DFT results

crystal, case, method, remark, Zr IAO charge (ground state) [e]
a-ZrO2/a-Al2O3 stack, Zr atom (bonded to 6 O at 1.94 to 2.49 Å; 2.6 Å from the defect's centre; 0.5 Å into the amorphous ZrO2 from the interface) at an O vacancy (charge +2; 2.0 Å into the amorphous Al2O3 from the interface) in a stack, DFT-HSE06, one small model of the interface; includes a wider rearrangement of the stack, 1.66